Simulation summary

[GW (G0W0@PBE)] rock-salt SrS (space group Fm-3m), at 2 GPa: theoretical band gap = 3.96 eV [experimental value: SrS (face-centred cubic, Fm-3m) at ambient pressure: band gap = 4.3 eV]